{"compound": "FeNbO₄ (iron niobium oxide)", "space_group": "C2/m", "method": "PBEsol+DMFT at 600 K with no U on the anions, paramagnetic, at long wavelengths", "DMFT refractive index n in the long-wavelength limit": 2.198}